With PBE+D3(BJ), we obtain for Al at the Sn position (AlSn) in trigonal Sn2PtSe6 [No. 164] (substituted fraction x = 1/8) an a-axis lattice constant of 3.814 Å, a cell parameter along the c axis of 16.39 Å, a mean dopant-site bond length (CN = 6) of 2.598 Å and a change in average atomic volume of -2.352 %.